{"compound": "HfZrMo2Si2 (hafnium zirconium molybdenum silicide)", "space_group": "No. 8", "system": "in the HfZrTa2Si2 lattice", "method": "vdW-DF-cx", "near-Fermi-level density of states (DOS, window half-width ≈ 0.2 eV) [states/eV per atom]": 0.645}
{"compound": "Fe-Mn-Ni compound Fe2Mn3Ni", "space_group": "No. 12", "method": "rVV10", "remark": "not the ground state; doubtful", "near-Fermi-level density of states (DOS, window half-width ≈ 0.2 eV) [states/eV per atom]": 1.167, "spin polarization near E_F [%]": 32.43, "largest atomic spin magnetic moment [μ_B]": 1.197}
{"compound": "SrAuZn2Ge (strontium gold zinc germanide)", "space_group": "No. 107", "system": "in the CaAuZn2Ge lattice", "method": "vdW-DF-C09", "near-Fermi-level density of states (DOS, window half-width ≈ 0.2 eV) [states/eV per atom]": 0.318}
{"compound": "antiperovskite Gd3AlC", "system": "-2.4% biaxial strain parallel to (001)", "method": "PBEsol+U", "near-Fermi-level density of states (DOS, window half-width ≈ 0.2 eV) [states/eV per atom]": 0.576, "spin polarization near E_F [%]": -21.86, "largest atomic spin magnetic moment [μ_B]": 6.918, "ΔE vs. the undeformed cell [meV per atom]": 16.24, "avg. in-plane stress (+ = tension) [GPa]": -4.699}
{"compound": "AlGe (aluminum germanide)", "space_group": "No. 8", "method": "DFT (r2SCAN)", "near-Fermi-level density of states (DOS, window half-width ≈ 0.2 eV) [states/eV per atom]": 0.193, "mean Fermi velocity ⟨v_F⟩ [10⁵ m/s]": 11.01}
{"compound": "Ca2CuO3", "space_group": "Immm", "system": "+2% biaxial strain in the (100) plane", "method": "vdW-DF-cx", "near-Fermi-level density of states (DOS, window half-width ≈ 0.2 eV) [states/eV per atom]": 0.125, "ΔE vs. the undeformed cell [meV per atom]": 10.97, "avg. in-plane stress (+ = tension) [GPa]": 6.837}
{"compound": "BaPt2BAs", "space_group": "No. 107", "method": "hybrid DFT (HSE06)", "near-Fermi-level density of states (DOS, window half-width ≈ 0.2 eV) [states/eV per atom]": 0.276}
{"compound": "Zr3C2N", "space_group": "No. 139", "method": "WC", "near-Fermi-level density of states (DOS, window half-width ≈ 0.2 eV) [states/eV per atom]": 0.231}